Simulation summary

Task: estimate the GGA-PBEsol result for monoclinic Sr2Ca2SiGeO8 [No. 5].
Answer: static permittivity 9

Task: estimate the GGA-PBEsol result for Na2CaSnSTe3 [Cm] (+3% biaxial strain in the (100) plane, other dimensions held) (remark: doubtful).
Answer: static permittivity 8

Task: estimate the GGA-PBEsol result for tetragonal CuPS3 [No. 136] (remark: doubtful).
Answer: static permittivity 10

Q: What does r2SCAN meta-GGA give for monoclinic Ba2CaO3 [No. 15]?
A: The static permittivity is 22.

Q: What does GGA-PBEsol give for cubic Cs2LiAlCl6 [No. 225]?
A: The static permittivity is 17.

Q: What does r2SCAN meta-GGA give for NaMgRhH6 [F-43m]?
A: The static permittivity is 15.

Task: estimate the GGA-PBEsol result for tetragonal K2NaNbO4 [No. 82].
Answer: static permittivity 6

Task: estimate the r2SCAN meta-GGA result for tetragonal NaAlSe2 [No. 122].
Answer: static permittivity 8

Q: What does SG4 give for tetragonal SrCaO2 [No. 141]?
A: The static permittivity is 24.

Task: estimate the GGA-PBEsol result for GeO [P213].
Answer: static permittivity 18

Q: What does PBEsol+U give for tetragonal NaZnCdGaO4 [No. 82]?
A: The static permittivity is 9.

Task: estimate the GGA-PBEsol result for CdIn2SiO6 [R3] (+0.75% biaxial strain in the (0001) plane).
Answer: static permittivity 15